Calculations on substitutional Hg on the Al site in α-alumina (q = 0, S = 1/2, approximately C1 symmetry) with DD-PBE0 on HSE06 geometries yield a sum of Al atomic spin populations of -0.01 electrons, a sum of Hg atomic spin populations of 0.25 electrons and a sum of O atomic spin populations of 0.76 electrons.